Compound; System; Theory; d_min(Rh_ads-Rh_surf) [Å]; Nearest surface Rh distance from adsorbate C [Å]; Longest intra-adsorbate Rh-N bond length [Å]; Longest intra-adsorbate C-N bond length [Å]; Longest intra-adsorbate Rh-C bond length [Å]; Intramolecular C–C bond length of the adsorbed species [Å]
Rh(Me-amd)(CO)2 adsorbed on Rh(111) precovered with 6.4 CH3 per nm²; 1.57 nm² cell, Me-amd: N,N'-dimethylacetamidinate; rev-vdW-DF2; 2.63; 1.91; 2.12; 1.45; 2.51; 1.50